Simulation summary

PBEsol in Quantum ESPRESSO on VASP's geometries run on AgLaP2Se6 monolayer with the CuInP2S6 prototype structure, whole-cell coherent switching, frozen lattice (remark: not checked against measurements) finished: ferroelectric switching barrier = 222.21 meV per 10-atom cell